First-principles data

crystal	space group	functional	average volume per atom [Å^3/atom]
CoNb	Pmma, No. 51	PBEsol	13.7